## amorphous Al2O3 between Mo(110) electrodes with 6.2 more O per nm², Mo atom (bonded to 2 O at 2.10 to 2.28 Å, 1 N at 2.11 Å and 4 Mo at 2.77 to 3.27 Å; bonded to the added N; in the electrode's outer plane) at interstitial N (1.3 Å outside the electrode's outer plane) in a stack
r²SCAN ΔSCF results
remark: atoms' shifts narrowly missed their lab check; one small model of the interface; the stack has a lower, rebuilt form; includes a wider rearrangement of the stack
core-level Mo 3d binding-energy shift (relative to the same atom without the defect): 0.47 eV